Computed values

GdRu2Si2 in I4/mmm, 99Ru Mössbauer spectrum
functional: r2SCAN
Ru IS vs. Ru metal: -0.29 mm/s
ruthenium nuclear quadrupole coupling e²Qq: 0.48 mm/s
main component Vzz of the EFG tensor at Ru: 6.22 ×10²¹ V/m²
asymmetry parameter of the electric field gradient at Ru: 0.00

RhRuO4 in I41md, 99Ru Mössbauer spectrum
functional: r2SCAN
Ru IS vs. Ru metal: -0.15 mm/s
ruthenium nuclear quadrupole coupling e²Qq: 1.06 mm/s
main component Vzz of the EFG tensor at Ru: 13.7 ×10²¹ V/m²
asymmetry parameter of the electric field gradient at Ru: 0.56

RuZn₅ in Cmmm, recoil-free γ-ray resonance absorption by ruthenium-99
functional: r2SCAN
Ru IS vs. Ru metal: -0.64 mm/s
ruthenium nuclear quadrupole coupling e²Qq: -0.42 mm/s
main component Vzz of the EFG tensor at Ru: -5.48 ×10²¹ V/m²
asymmetry parameter of the electric field gradient at Ru: 0.25

Sc4RuCu in P4/mmm, 99Ru Mössbauer spectrum
functional: r2SCAN
Ru IS vs. Ru metal: 0.04 mm/s
ruthenium nuclear quadrupole coupling e²Qq: 0.58 mm/s
main component Vzz of the EFG tensor at Ru: 7.51 ×10²¹ V/m²
asymmetry parameter of the electric field gradient at Ru: 0.00

VFeRuAl in F4̄3m, recoil-free γ-ray resonance absorption by ruthenium-99
functional: r2SCAN
Ru IS vs. Ru metal: -0.05 mm/s
ruthenium nuclear quadrupole coupling e²Qq: 0.00 mm/s

V2WRu in P4/mmm, 99Ru Mössbauer spectrum
functional: r2SCAN
Ru IS vs. Ru metal: 0.06 mm/s
ruthenium nuclear quadrupole coupling e²Qq: -0.34 mm/s
main component Vzz of the EFG tensor at Ru: -4.43 ×10²¹ V/m²
asymmetry parameter of the electric field gradient at Ru: 0.00

AgRuO₄ in P1̄, recoil-free γ-ray resonance absorption by ruthenium-99
functional: r2SCAN
Ru IS vs. Ru metal: 0.13 mm/s
ruthenium nuclear quadrupole coupling e²Qq: 0.65 mm/s
main component Vzz of the EFG tensor at Ru: 8.41 ×10²¹ V/m²
asymmetry parameter of the electric field gradient at Ru: 0.64

Nb₂RuPt₆ in C2/m, recoil-free γ-ray resonance absorption by ruthenium-99
functional: r2SCAN
Ru IS vs. Ru metal: -0.23 mm/s
ruthenium nuclear quadrupole coupling e²Qq: -0.38 mm/s
main component Vzz of the EFG tensor at Ru: -4.95 ×10²¹ V/m²
asymmetry parameter of the electric field gradient at Ru: 0.36

RbAgRuBr6 in C2, 99Ru Mössbauer spectrum
functional: r2SCAN+rVV10
Ru IS vs. Ru metal: -0.50 mm/s
ruthenium nuclear quadrupole coupling e²Qq: -1.23 mm/s
main component Vzz of the EFG tensor at Ru: -15.9 ×10²¹ V/m²
asymmetry parameter of the electric field gradient at Ru: 0.96

ZrTi₂Ru in Immm, recoil-free γ-ray resonance absorption by ruthenium-99
functional: r2SCAN
Ru IS vs. Ru metal: 0.13 mm/s
ruthenium nuclear quadrupole coupling e²Qq: 0.16 mm/s
main component Vzz of the EFG tensor at Ru: 2.09 ×10²¹ V/m²
asymmetry parameter of the electric field gradient at Ru: 0.30

NiRuGaAl in F-43m, 99Ru Mössbauer spectrum
functional: r2SCAN
Ru IS vs. Ru metal: -0.44 mm/s
ruthenium nuclear quadrupole coupling e²Qq: 0.00 mm/s

FeRuPt₆ in C2/m, recoil-free γ-ray resonance absorption by ruthenium-99
functional: r2SCAN
Ru IS vs. Ru metal: -0.40 mm/s
ruthenium nuclear quadrupole coupling e²Qq: 0.24 mm/s
main component Vzz of the EFG tensor at Ru: 3.06 ×10²¹ V/m²
asymmetry parameter of the electric field gradient at Ru: 0.63

Y₉Mg₄Ru in P6₃/mmc, recoil-free γ-ray resonance absorption by ruthenium-99
functional: r2SCAN
Ru IS vs. Ru metal: 0.31 mm/s
ruthenium nuclear quadrupole coupling e²Qq: 0.82 mm/s
main component Vzz of the EFG tensor at Ru: 10.6 ×10²¹ V/m²
asymmetry parameter of the electric field gradient at Ru: 0.00

MgCoRuP₂ in I4̄m2, recoil-free γ-ray resonance absorption by ruthenium-99
functional: r2SCAN
Ru IS vs. Ru metal: -0.31 mm/s
ruthenium nuclear quadrupole coupling e²Qq: -0.15 mm/s
main component Vzz of the EFG tensor at Ru: -1.88 ×10²¹ V/m²
asymmetry parameter of the electric field gradient at Ru: 0.00

ScZrRuCu in F4̄3m, recoil-free γ-ray resonance absorption by ruthenium-99
functional: r2SCAN
Ru IS vs. Ru metal: 0.23 mm/s
ruthenium nuclear quadrupole coupling e²Qq: 0.00 mm/s

Ru2AlAs in P4/mmm, 99Ru Mössbauer spectrum
functional: r2SCAN
Ru IS vs. Ru metal: -0.57 mm/s
ruthenium nuclear quadrupole coupling e²Qq: -0.42 mm/s
main component Vzz of the EFG tensor at Ru: -5.38 ×10²¹ V/m²
asymmetry parameter of the electric field gradient at Ru: 0.33

Zr₄Ru₂In₅ in P2/m, recoil-free γ-ray resonance absorption by ruthenium-99
functional: r2SCAN
Ru IS vs. Ru metal: 0.01 mm/s
ruthenium nuclear quadrupole coupling e²Qq: 0.69 mm/s
main component Vzz of the EFG tensor at Ru: 8.86 ×10²¹ V/m²
asymmetry parameter of the electric field gradient at Ru: 0.26

ZrRuAs in Pnma, 99Ru Mössbauer spectrum
functional: r2SCAN
Ru IS vs. Ru metal: -0.51 mm/s
ruthenium nuclear quadrupole coupling e²Qq: 0.30 mm/s
main component Vzz of the EFG tensor at Ru: 3.91 ×10²¹ V/m²
asymmetry parameter of the electric field gradient at Ru: 0.19

Nb₃V₂Ru in Cmmm, recoil-free γ-ray resonance absorption by ruthenium-99
functional: r2SCAN
Ru IS vs. Ru metal: 0.14 mm/s
ruthenium nuclear quadrupole coupling e²Qq: 0.45 mm/s
main component Vzz of the EFG tensor at Ru: 5.78 ×10²¹ V/m²
asymmetry parameter of the electric field gradient at Ru: 0.04